We ran GGA-PBEsol on Sc2SbBi in P63/mmc (+0.5% biaxial strain in the (0001) plane) and found that its minimum optical phonon frequency ω_min at the Γ point (imaginary modes negative) is 57.73 cm^-1.